formula & space group & case & functional & ρ$_{0}$ × λ (∥ c) [10⁻¹⁶ Ω m²] \\
\hline
Ta3Pd2 & I4/mmm & - & r²SCAN & 20.70 \\
AgPtSc$_{2}$ & #123 & - & PBEsol & 8.889 \\
ZnPt$_{2}$LaSi$_{2}$ & #164 & - & PBEsol & 15.23 \\
Co$_{2}$La$_{2}$I & #187 & - & r²SCAN & 984.0 \\
IrLa$_{2}$CaBa & #123 & - & r²SCAN & 23.72 \\
AgLa$_{2}$ & #139 & - & PBEsol & 11.22 \\
PtAu2Zn & P4/mmm & on the lattice of NiAu2Zn & PBEsol & 23.88 \\
Ga$_{2}$Pd$_{2}$Lu & #139 & - & PBEsol & 12.13 \\
CaRuAs & P-6m2 & - & r²SCAN & 28.54 \\
NiB$_{4}$ & #166 & - & r²SCAN & 8.447 \\
Ti2Zn2InGa & P-6m2 & - & r²SCAN & 50.50 \\
Ti$_{2}$Y & #166 & fixed YSc$_{2}$ cell & r²SCAN & 45.55 \\
ZrCuGa & P-6m2 & - & r²SCAN & 54.79 \\
Ru$_{2}$Nb & #194 & fixed MoRu$_{2}$ cell & PBEsol & 8.532 \\
ZnAu$_{2}$LaGe & #119 & - & r²SCAN & 24.77 \\
Pd3GeSi2 & P4/mmm & - & r²SCAN & 12.50 \\